DFT results

thortveitite-type scandium pyrogermanate, (110) surface, film 5.1 angstroms in thickness by TM → conduction band minimum below the vacuum level 3.3 eV
AlTa₆W₅ (C2/m, #12), neutral vacant Ta site (next to 1 Al, 6 Ta and 7 W), cell size N_atoms = 24 by GGA-PBEsol → electronic DOS in a window of about ±0.4 eV centered on the Fermi energy 0.771 states/eV per atom
Mn₃N₂ (manganese(II) nitride) (R-3c, #167) by PET-OMat-S (machine-learned potential) → wavenumber of the lowest-lying optical phonon at the Brillouin zone centre (negative if imaginary) 154.3 1/cm
ordered CdSn₀.₅Ge₀.₅P₂ (I-4, #82), (100) surface, film 11.6 angstroms in thickness by r²SCAN → ionization potential 5.1 eV
AuBiSn (P3m1, #156), Al dopant on a Sn site, substitution level 1/9 by r²SCAN → ΔE_sub 0.1 eV
ScInN2 (Pmc21), (010) surface, 18.3 Å film by HSE → conduction band minimum below the vacuum level 3.5 eV
CrCs₂I₆In (Fm-3m, #225), (110) surface, film 12.5 angstroms in thickness by HSE (remark: not the ground state) → average nearest-neighbour interatomic distance 3.056 Å, distance between the top and bottom atomic planes of the slab 12.27 Å, minimum atomic pair distance r_min 2.695 Å
Co₇Ga (Fm-3m, #225), Pb dopant on a Ga site, substitution level 1/4 by DFT-LDA → electronic DOS in a window of about ±0.4 eV centered on the Fermi energy 1.544 states/eV per atom, spin polarization near EF -52.60 %, total magnetization of the cell 38.71 Bohr magnetons, largest local magnetic moment (spin contribution) 1.494 Bohr magnetons